Calculated properties

- hexagonal La2O3 in P-3m1, Zr on La's site next to a vacancy of O, charge +2, spin 1/2, on the O site with 4 La at a mean 2.39 Å, about C3v symmetry, nucleus: La with 7 O at 2.35 to 2.79 Å, 3.72 Å from the atom with the most spin: hybrid DFT (HSE06) (remark: hardly checked against measurements for such a metal; the orbital term is left out, and may be large; the isotropic part lacks core polarization) isotropic part of the ¹³⁹La hyperfine tensor 37.0 MHz, ¹³⁹La dipolar hyperfine term A_dip (A∥ = A_iso + 2A_dip) 3.43 MHz
- bare Co(0001), ordered monolayer of the phosphonic acid C12H11O3P (R-PO(OH)2 → RPO3H* + ½ H2, R = biphenyl-4-yl), 3.17 molecules per nm², 1 per cell: rev-vdW-DF2 (remark: this kind of calculation missed its lab check; such changes were mostly too negative) ΔΦ -1.58 eV
- reaction Rh(CH2CHCH2)(CO)2* → Rh(CH2CHCH2)(CO)* + CO* on Si-terminated MnP-type RhSi(011) (axes b < a < c) precovered with 12.6 H per nm², A = 1.58 nm²: harmonic transition-state theory on r2SCAN+rVV10//rev-vdW-DF2 (remark: the same calculation in rev-vdW-DF2 missed its lab check on clean surfaces' barriers; the layer rearranges into a higher form than its reference, and a lower one may exist; the surface itself rearranges; no saddle was found on the path; may be too fast, as any rise to the separated fragments isn't counted) base-10 logarithm of the forward reaction rate constant in s⁻¹ at 200 °C -0.3, base-10 logarithm of the forward reaction rate constant in s⁻¹ at 300 °C 2.2, base-10 logarithm of the forward reaction rate constant in s⁻¹ at 400 °C 3.9
- clean anatase TiO2(101) surface, intact adsorbed HfI4, coverage 0.86 × 10¹⁴ cm⁻²: r2SCAN on r2SCAN+rVV10 geometries vacuum level with the adsorbate relative to that of the adsorbate-free surface 0.80 eV
- a-Ta2O5 with 4.7 OH/nm², reaction O-Hf(C5H5)(NMe2)2* + H2O → O-Hf(C5H5)(NMe2)(OH)* + HNMe2 (co-reactant's ligand exchange; following O-H* + HfCp(NMe2)3 → O-Hf(C5H5)(NMe2)2* + HNMe2; the grafted Hf is bonded to one O of the surface), surface supercell of 1.27 nm²: ωB97M-V//r2SCAN+rVV10 (remark: r2SCAN+rVV10 missed its lab check on barriers; a higher saddle may lie on the way; a lower path may exist; one patch of a glass that a learned potential made; other bonds change too; the barrier may be largely the molecule's release from another site; the starting surface has a lower form) activation energy of the reverse reaction starting from the adsorbed products 1.18 eV
- Pt at an Zr site in a-Ni50Zr50, average over sites: DFT (r2SCAN) (remark: a learned potential made the glass) net Bader charge of Pt -1.44 e, Bader atomic volume of Pt 22.9 Å^3, magnetic moment on Pt 0 μ_B, shortest interatomic distance from Pt 2.59 Å
- a-InGaO (In:Ga = 1:1), O atom (bonded to 3 Ga; to 1 In and 3 Ga without the defect; 3.03 Å from the defect) at an O vacancy holding one H (charge +1; as H on metal; the missing O was bonded to 3 In and 1 Ga; nearest metals In at 2.5 Å, In at 2.5 Å, In at 2.7 Å, Ga at 2.7 Å and In at 3.0 Å): HSE06 on r2SCAN geometries (remark: such values missed their lab check; a learned potential made the glass; includes a lasting rearrangement of the glass) ¹⁷O NMR quadrupolar coupling parameter C_Q 4.75 MHz
- gaseous AlH2(NEtMe), name: (ethylmethylamido)dihydridoaluminium: G0W0@ωB97X-D3(BJ)//ωB97X-D3(BJ) (remark: not checked against measurements) binding energy of occupied level 2 counted down from the HOMO, degenerate levels counted once 11.2 eV, binding energy of occupied level 3 counted down from the HOMO, degenerate levels counted once 11.6 eV, binding energy of occupied level 4 counted down from the HOMO, degenerate levels counted once 12.5 eV, binding energy of occupied level 5 counted down from the HOMO, degenerate levels counted once 13.1 eV, binding energy of occupied level 6 counted down from the HOMO, degenerate levels counted once 13.4 eV, binding energy of occupied level 7 counted down from the HOMO, degenerate levels counted once 13.9 eV
- single Co adatom on bare W-terminated WC(0001): r2SCAN+rVV10 (remark: this method missed its lab check on barriers) lowest hopping diffusion barrier 0.403 eV
- reaction of adsorbed MoO2Br2 with adsorbed hydrogen to form adsorbed MoO2Br and adsorbed HBr on Mo/Si-terminated tetragonal MoSi2(110): rev-vdW-DF2 (remark: this method puts whole depositions too far uphill) ΔE of reaction with adsorbates at infinite separation 1.29 eV
- rutile GeO2 in P42/mnm, Pt substitutional on Ge (Pt_Ge), M_tot = 1 μ_B at q = +1, M_tot = 0 μ_B at q = 0: DD-r2SCAN mass-weighted structural difference ΔQ = (Σ m_i ΔR_i²)^½ between charge states +1 and 0 0.86 amu^½ Å, largest shift in atomic position between the relaxed +1 and 0 charge states 0.06 Å
- the aqueous cleavage of the Si-Ge bond of Si(GeH3)(SiH3)(OH)-GeH3 (a cluster model of SiGe) by OH⁻, 3 further explicit waters, etchant at 1 mol/L, associative path: PBE0-D3(BJ)/SMD//B3LYP-D4 (remark: this method missed its lab check; ωB97M-V's barriers for Ge and SiGe are far above those from measured etch rates) Gibbs free energy barrier at 25 °C (largest rise from the reactants or any preceding minimum) 65.5 kJ/mol, base-10 logarithm of the per-bond Eyring rate in s⁻¹ at 25 °C and an etchant concentration of 1 mol L⁻¹ 1.3